Computed values

| Crystal | Space group | System | Method | Result |
|---|---|---|---|---|
| tin platinum selenide SnPtSe4 | - | ultrathin sheet, biaxially strained in plane by +2.25% | DFT-PBEsol | E_vac − E_VBM 5.6 eV |
| ordered Nb0.75Ta0.25C | R-3m, rhombohedral | - | DFT-PBE | enthalpy of formation -0.6 eV/atom |
| potassium sodium chloride K2NaCl3 | P-3m1, trigonal | (0001) biaxial strain, ε = -0.75% | HSE06@PBE | calculated min. direct gap 6.490 eV |
| kesterite copper zinc tin sulphide | - | (001) biaxial strain, ε = -1.6% | DFT-PBE | calculated electronic band gap 0.3 eV |
| BAlSb2 | R3m, rhombohedral | - | DFT-PBE | ρ_calc 4.838 g/cm3; average nearest-neighbor distance ⟨d_NN⟩ 2.405 angstrom; cell parameter a 4.048 angstrom; lattice parameter c 20.41 angstrom; ⟨d_NN⟩ (B site, 4-fold coordination) 2.405 angstrom |
| WSi2C3 | P3m1 | - | DFT-PBEsol | mean atomic volume 11 Å^3/atom |
| ordered In0.5Ga0.5Sb | Cm, monoclinic | Cm ordered phase, 54% dissimilar pairs | DFT-PBEsol | enthalpy of formation -0.1 eV/atom |
| PbZrN2 | P3m1 | at 1.5 GPa | DFT (LDA) | calculated electronic band gap 0.6 eV |